Simulation summary

## TiNb3Ga2, (010) film, about 13 Å thick (on the ordered crystal's own axes)
LDA results
work function: 4.50 eV